compound; space group; functional; remark; excess enthalpy over a mechanical mixture of Immm Nb5Ru6Pt and Immm Nb5Co6Pt [meV atom⁻¹]
Nb5Co4Ru2Pt; Imm2, No. 44; HSE06 hybrid DFT; doubtful: it includes the strain energy of another functional's geometry; -17.69